Simulation summary

Crystal; Space group; Method; Remark; Magnetic moment [μB per atom]
W3Se2S14; #1; r2SCAN+D4; -; 0.00
CaSnO3; R3c; r²SCAN; -; 0.00
FeNi2Ge3; #62; r²SCAN; -; 0.00
La2ScN3; #8; r²SCAN; -; 0.00
CoMn2S3; I-42d; r2SCAN+U+rVV10; -; 0.33
SiC2F8; #5; optB86b-vdW; -; 0.00
Ba3Fe6O6(AsO3)2(AsO4)2; P-1; r2SCAN+U; the magnetic order is undecided; 0.00
Si3O6I; #166; r²SCAN; -; 0.00
Ga2Mo3N6; #193; r²SCAN; -; 0.00
Cd3ZnCr8S16; #186; r²SCAN; -; 0.86
Y2TaS5; #58; r2SCAN+rVV10; -; 0.00
La10ThCoNiSb11; #1; r²SCAN; the magnetic order is undecided; 0.04
Cu3AlO6; #166; r²SCAN; -; 0.00
NiAuTe; #12; r²SCAN; -; 0.00
AlPO4; #63; r²SCAN; -; 0.00
CoVWN4; #156; r²SCAN; -; 0.00
LaFeSnO5; #2; r2SCAN+U+rVV10; -; 0.00
BaCu8Te6S; #200; r²SCAN; -; 0.00
Bi2IrO5; #71; r2SCAN+rVV10; -; 0.00
Mg2HfMoCo4; #123; r²SCAN; -; 0.00
CoSb2Te5; #166; r2SCAN+rVV10; -; 0.00
WRe3C2; P-3m1; r²SCAN; -; 0.00
CaSn(CO3)2; P21/c; r2SCAN+rVV10; -; 0.00
BaSiF6; F-43m; r²SCAN; -; 0.00
CuAlN; #122; r²SCAN; -; 0.00
Zr2FeZn; #225; GGA-PBEsol; -; 0.11
La10CoPdBi10; #81; r²SCAN; the magnetic order is undecided; 0.08
Cs4TiF10; #5; r²SCAN; -; 0.00
In2SbTe5; #8; r2SCAN+rVV10; -; 0.00
Mg2CrBi; #2; r2SCAN+rVV10; -; 0.01
Bi2Mo2O7; #9; r2SCAN+U; -; 0.36
TiCoB4; #55; r²SCAN; -; 0.00